{"formula": "oxygen vacancy near the a-HfO2/a-InGa3Zn2O8 interface", "case": "3-coordinated site (all Hf) in amorphous HfO2, 4.4 Å away from interface 1", "xc": "HSE06", "remark": "one site in one model; one charge is only metastable; the defect moves or rebonds away from this site; a lower structure may be missing; this method missed its lab check", "+2/+1 trap level above the valence band edge of amorphous InGa3Zn2O8 [eV]": 5.81, "E_CBM(a-InGa3Zn2O8) − ε(+2/+1) [eV]": -2.95, "+2/+1 trap level above the valence band edge of amorphous HfO2 [eV]": 5.28, "E_CBM(a-HfO2) − ε(+2/+1) [eV]": 0.28, "+2/0 trap level above the valence band edge of amorphous InGa3Zn2O8 [eV]": 5.15, "E_CBM(a-InGa3Zn2O8) − ε(+2/0) [eV]": -2.29}
{"formula": "hydrogen interstitial close to the amorphous Al2O3/amorphous InGa3Zn2O8 interface", "case": "host a-Al2O3, depth from interface 1: 1.9 Å, bonded neighbors: 1 O at q = +1, 1 Ga at q = -1", "xc": "HISS", "remark": "one site in one model; one charge is only metastable; its depth differs with its charge; the same calculation in HSE06 missed its lab check", "+1/-1 trap level above the valence band edge of amorphous InGa3Zn2O8 [eV]": 4.09}